Calculated properties

Task: estimate the r2SCAN+rVV10//rev-vdW-DF2 result for solid Ti2(thd)2(OiPr)6 (molecular crystal, space group P-1, 1 formula unit per primitive cell, hypothetical packing copied from the Hf analogue, an ordered model of a disordered crystal) (remark: the same calculation in rev-vdW-DF2 missed its lab check on differences between like compounds; melting and decomposition are ignored; a very soft mode may overstate the entropy and pressure).
Answer: log10 of the 25 °C saturation vapor pressure in Pa -9.4, log10 of the 125 °C saturation vapor pressure in Pa -1.6, log10 of the 175 °C saturation vapor pressure in Pa 0.9, log10 of the 225 °C saturation vapor pressure in Pa 2.9 and temperature giving 1 Torr saturation vapor pressure over the solid 477 K